First-principles data

r2SCAN meta-GGA run on SrMgZnAl₂ (Imm2) finished: stiffness matrix element C44 = 42.2 GPa, stiffness matrix element C55 = 40.7 GPa, stiffness matrix element C66 = 35.7 GPa
r2SCAN meta-GGA run on Ti₃PdPt₂ZnIn₂ (Amm2) finished: stiffness matrix element C11 = 168 GPa, stiffness matrix element C12 = 109 GPa, stiffness matrix element C13 = 112 GPa, stiffness matrix element C22 = 256 GPa, stiffness matrix element C23 = 122 GPa, stiffness matrix element C33 = 253 GPa
r2SCAN meta-GGA run on β-Pb₃V₂O₈ finished: stiffness matrix element C46 = -1.9 GPa
r2SCAN meta-GGA run on Ca₃Au₂Sn₂ (C2/m) finished: stiffness matrix element C11 = 85.5 GPa, stiffness matrix element C12 = 35.9 GPa, stiffness matrix element C13 = 35.4 GPa, stiffness matrix element C22 = 79.3 GPa, stiffness matrix element C23 = 35.5 GPa, stiffness matrix element C33 = 79.7 GPa
r2SCAN+rVV10 run on SrNiSb (C2/m) finished: stiffness matrix element C44 = 19.9 GPa, stiffness matrix element C55 = 24.4 GPa, stiffness matrix element C66 = 21.0 GPa, stiffness matrix element C15 = -3.9 GPa, stiffness matrix element C25 = 9.5 GPa, stiffness matrix element C35 = 1.5 GPa
r2SCAN meta-GGA run on ordered Ni₇Ga₀.₅Al₀.₅ (P4/mmm) finished: stiffness matrix element C11 = 367 GPa, stiffness matrix element C12 = 89.9 GPa, stiffness matrix element C13 = 169 GPa, stiffness matrix element C33 = 289 GPa, stiffness matrix element C44 = 136 GPa, stiffness matrix element C66 = 61.0 GPa
r2SCAN meta-GGA run on Ni₉IrZn₂ (P4/mmm) finished: stiffness matrix element C11 = 283 GPa, stiffness matrix element C12 = 166 GPa, stiffness matrix element C13 = 171 GPa, stiffness matrix element C33 = 266 GPa, stiffness matrix element C44 = 134 GPa, stiffness matrix element C66 = 134 GPa
r2SCAN+rVV10 run on C14H10BrNS (P-1) finished: stiffness matrix element C45 = 1.6 GPa, stiffness matrix element C46 = 3.3 GPa, stiffness matrix element C56 = 1.6 GPa